Ga₃AlP₂As₂(010) slab (Cm, #8), 3.9 Å film; revPBE; calculated band gap: 1.84 eV
monoclinic In₂Ge₂O₇(110) slab, 16.0 Å film; PBE; electron affinity: 5.88 eV
Hf₅C₂N₃(100) slab (R3̄m, #166), 8.3 Å film; PBE; work function: 4.80 eV
PbGe (F4̄3m, #216); PBE; density of states within about 0.2 eV of the Fermi level: 0.196 states/eV per atom; mean Fermi velocity: 7.951 10⁵ m/s
Li2PtH4 (I4/mmm); PBE; energy of formation: -0.42 eV per atom
BaHfS₃ (I4/mcm, #140), neutral vacant hafnium site (Va(Hf)), 30-atom cell, from the pure elements; PET-OMat-S (machine-learned potential); defect formation energy: 8.35 eV
CoWP(001) slab (Pnma, #62), 10.0 Å film; vdW-DF; surface energy: 2.19 J/m²
CsKAg4Cl4IBr (Pm); PW91 (remark: doubtful); hole mass (harmonic mean over directions): 2.292 m_e
InGa₂Te₃, atomically thin sheet; r2SCAN (remark: doubtful: the cell and its end members may not have kept one structure); energy of mixing from GaTe and InTe as such sheets: 8.666 meV/atom
Co₃Pd(100) slab (Imm2, #44), 6.4 Å film; PBEsol; surface energy: 2.51 J/m²
antifluorite K₂OsBr₆; LDA; spin polarisation near the Fermi level: -46.62 %; largest spin moment on one atom: 1.351 μB
Li6PtPb2 (P-62m); PBEsol; lattice constant a: 7.767 Å; lattice constant c: 3.136 Å
Si (I4₁/amd, #141), under +1% of biaxial strain in the (001) plane; PBEsol; lattice constant a: 3.881 Å; lattice constant c: 5.390 Å
Ge₃CSi₁₂ (R3, #146); PBE; density: 3.328 g/cm³; mean distance to the nearest neighbour: 2.247 Å; lattice constant a: 9.245 Å; lattice constant c: 11.46 Å; mean distance from Ge to its 4 nearest neighbours: 2.413 Å; mean distance from C to its 4 nearest neighbours: 2.013 Å
γ-Ge₃N₄, gallium on the germanium site (Ga(Ge)) (4-fold site), 1 in 12; r2SCAN (remark: doubtful: it includes the strain energy of another functional's geometry); substitution energy: 0.71 eV
NaLi5P2 (P3m1), (11-20) surface, 8.6 Å film; HSE06; electron affinity: 2.25 eV